Computed values

Compound	Symmetry	System	Method	Result
InBNP	P3m1	-1.6% biaxial strain in the (0001) plane	PET-MAD-S 1.6+D3(BJ) (machine-learned potential)	lowest optical phonon frequency at Γ (imaginary shown as negative) 133.1 cm⁻¹
GaBC	P-6m2	-	GGA-PBE	lowest optical phonon frequency at Γ (imaginary shown as negative) -114.9 cm⁻¹
monoclinic In₂Ge₂O₇	-	+0.5% uniaxial strain along [001]	PET-OMat-S (machine-learned potential)	lowest optical phonon frequency at Γ (imaginary shown as negative) 24.21 cm⁻¹
rock-salt SrS	Fm-3m	+1% uniaxial strain along [001]	WC	lowest optical phonon frequency at Γ (imaginary shown as negative) 178.9 cm⁻¹
potassium indium chloride (KIn₂Cl₃)	Immm	-	DFT-LDA	lowest optical phonon frequency at Γ (imaginary shown as negative) -49.36 cm⁻¹
zinc niobium selenide (ZnNb₂Se₆)	P4₂/mnm	-	PET-OMat-S (machine-learned potential)	lowest optical phonon frequency at Γ (imaginary shown as negative) -38.82 cm⁻¹
HfNbVWO₈	Pmmm	-	PET-OMat-S (machine-learned potential)	lowest optical phonon frequency at Γ (imaginary shown as negative) -412.5 cm⁻¹
B2NP	R3m	-2% biaxial strain in the (0001) plane	PET-MAD-S 1.6 (machine-learned potential)	lowest optical phonon frequency at Γ (imaginary shown as negative) 305.7 cm⁻¹
HfPdSiP	P4/nmm	-	PET-OMAD-S (machine-learned potential)	lowest optical phonon frequency at Γ (imaginary shown as negative) -58.62 cm⁻¹
Ti-Ta-Nb-Co compound Ti₂TaNbCo₈	R3m	-	MACE-MPA-0 (machine-learned potential)	lowest optical phonon frequency at Γ (imaginary shown as negative) 71.12 cm⁻¹
CdZnSc4O8	F-43m	on the lattice of CdZnIn4O8	GGA-PBEsol	lowest optical phonon frequency at Γ (imaginary shown as negative) 121.2 cm⁻¹; average electronic part of the relative permittivity 4.636; mean long-wavelength refractive index 2.153; ne − no 0.000
Cd₂WGeO₆	R3	-	PET-MAD-S 1.6 (machine-learned potential)	lowest optical phonon frequency at Γ (imaginary shown as negative) 91.23 cm⁻¹
Ga3ScAl2N6	P31m	-	PET-OMat-S (machine-learned potential)	lowest optical phonon frequency at Γ (imaginary shown as negative) 167.6 cm⁻¹
alpha-GeTe	R3m	-0.5% biaxial strain in the (11-20) plane	GGA-PBEsol	lowest optical phonon frequency at Γ (imaginary shown as negative) 73.71 cm⁻¹
hafnium niobium silicide (HfNbSi₄)	F222	-	PET-OMat-S (machine-learned potential)	lowest optical phonon frequency at Γ (imaginary shown as negative) 139.7 cm⁻¹
LiZnP	F-43m	-	PBEsol+D3	lowest optical phonon frequency at Γ (imaginary shown as negative) 257.2 cm⁻¹
NdCoNi2B4	Pm	-	SevenNet-l3i5 (machine-learned potential)	lowest optical phonon frequency at Γ (imaginary shown as negative) 111.8 cm⁻¹
Ge₅Si	Imm2	+1.5% biaxial strain in the (001) plane, other dimensions held	GGA-PBEsol	lowest optical phonon frequency at Γ (imaginary shown as negative) 77.88 cm⁻¹
aluminum gallium arsenide (Al₂GaAs₃)	I-4m2	-	GGA-PBE	lowest optical phonon frequency at Γ (imaginary shown as negative) 80.77 cm⁻¹
hexagonal perovskite CsMgCl₃	-	-3% biaxial strain in the (0001) plane	GGA-PBE	lowest optical phonon frequency at Γ (imaginary shown as negative) 33.31 cm⁻¹
indium gallium aluminum phosphide (In₂GaAlP₄)	Cm	-1% biaxial strain in the (001) plane	r²SCAN	lowest optical phonon frequency at Γ (imaginary shown as negative) 58.57 cm⁻¹; average electronic part of the relative permittivity 8.918; mean long-wavelength refractive index 2.986
cubic Li₃Bi	-	-0.75% uniaxial strain along [111]	PET-OMat-S (machine-learned potential)	lowest optical phonon frequency at Γ (imaginary shown as negative) 150.5 cm⁻¹
plattnerite (PbO₂)	-	-	DFT-LDA	lowest optical phonon frequency at Γ (imaginary shown as negative) -86.76 cm⁻¹
Al3InO6	R3	-	SevenNet-l3i5 (machine-learned potential)	lowest optical phonon frequency at Γ (imaginary shown as negative) 177.2 cm⁻¹